formula; space group; functional; remark; result
ZnIn2SnSb4; Amm2; GGA-PBEsol; -; total energy with respect to the I-42m-ordered phase 9.735 meV/atom
manganese(II) hexafluorotitanate; Fm-3m; PET-OMat-S (machine-learned potential); without LO-TO splitting; maximum zone-center phonon frequency (no LO-TO splitting) 617 cm^-1
B2 TiPt; -; r²SCAN-L; -; E_form -0.76 eV atom⁻¹
SbIn3S6; P2_1/m; vdW-DF-cx; -; orientationally averaged effective hole mass (harmonic average) 2.858 m_e